We ran GGA-PBEsol on a Se dopant on an At site in K₂LaO₆At (space group Fm-3m) (1-in-4 replacement) and found that its calculated width of the largest electronic gap close to EF is 0.680 eV and its calculated ε(lowest unoccupied) − ε(highest occupied) is 0.000 eV.